Computed values

According to DFT (r2SCAN), Al4NP2Sb (space group Amm2) (shear strain of +4.5% between the [010] and [001] directions) has a density of states within about 0.2 eV of the Fermi level of 0.130 states/eV per atom, an energy relative to the unstrained cell of 8.091 meV/atom and a shear stress of 2.923 GPa.
At the LDA+SOC level, Mn4C (space group Pm-3m) (remark: doubtful: the cells may be in different spin or electronic states, so their differences needn't come from the stated change) shows a density of states within about 0.2 eV of the Fermi level of 1.070 states/eV per atom, a largest spin moment on one atom of 3.489 μB and a largest orbital moment on one atom, in size of 0.031 μB.
At the DFT (PBEsol) level, Pd7Sn3 (space group C2/m) (biaxially strained by +1% in the (001) plane) shows a density of states within about 0.2 eV of the Fermi level of 0.407 states/eV per atom, an energy relative to the unstrained cell of 2.430 meV/atom and a mean in-plane stress, positive in tension of 2.221 GPa.
At the HSE03 level, ScPt2Sn (space group Cmcm) (remark: doubtful) shows a density of states within about 0.2 eV of the Fermi level of 0.273 states/eV per atom.
At the DFT (PBEsol) level, Hf3InO (space group Cmcm) shows a density of states within about 0.2 eV of the Fermi level of 0.465 states/eV per atom.
According to DFT-LDA, KCo2S2 (space group I4/mmm) has a density of states within about 0.2 eV of the Fermi level of 0.881 states/eV per atom and a spin polarisation near the Fermi level of -41.76 %.
According to DFT (PBEsol), Zr3TiC2Ge2 (space group P3m1) has a density of states within about 0.2 eV of the Fermi level of 0.368 states/eV per atom, a shear modulus (Hill average) of 95.18 GPa, a Young's modulus (Hill average) of 237.4 GPa, an elastic constant C11 of 268.4 GPa, an elastic constant C12 of 84.27 GPa and an elastic constant C13 of 109.0 GPa.
According to DFT (PBEsol), V2WSiGe5 (space group P1) (-3.6% uniaxial strain along [010], other dimensions held) has a density of states within about 0.2 eV of the Fermi level of 0.506 states/eV per atom, an energy relative to the unstrained cell of 20.07 meV/atom and a uniaxial stress, positive in tension of -13.20 GPa.
At the SG4 level, Co2TaSi2 (space group I4/mmm) (-2.4% biaxial strain in the (100) plane) shows a density of states within about 0.2 eV of the Fermi level of 0.504 states/eV per atom, an energy relative to the unstrained cell of 18.97 meV/atom and a mean in-plane stress, positive in tension of -10.38 GPa.
According to MVS, Fe3Co4 (space group I4/mmm) has a density of states within about 0.2 eV of the Fermi level of 0.554 states/eV per atom, a spin polarisation near the Fermi level of -54.32 % and a largest spin moment on one atom of 2.973 μB.
According to r2SCAN+rVV10, ZrTe2 (space group P6_3mc) (+1.2% strain applied along the [11-20] axis) has a density of states within about 0.2 eV of the Fermi level of 0.245 states/eV per atom.
At the DFT-LDA level, Ti4MnAg3 (space group P4/mmm) shows a density of states within about 0.2 eV of the Fermi level of 1.004 states/eV per atom and a largest spin moment on one atom of 0.000 μB.
At the LAK level, Ba2CoAuN (space group P4/mmm) shows a density of states within about 0.2 eV of the Fermi level of 0.441 states/eV per atom.
According to SG4, HfNb2Ga4 (space group Immm) has a density of states within about 0.2 eV of the Fermi level of 0.265 states/eV per atom.
According to hybrid DFT (HSE06), Pd3InSn2 (space group P6/mmm) (in the Ni3InSn2 lattice) has a density of states within about 0.2 eV of the Fermi level of 0.161 states/eV per atom.
According to DFT (r2SCAN), AgTmS2 (space group R-3m) has a density of states within about 0.2 eV of the Fermi level of 0.520 states/eV per atom, a mean Fermi velocity of 1.088 10⁵ m/s, a spin polarisation near the Fermi level of -79.34 % and a largest spin moment on one atom of 1.761 μB.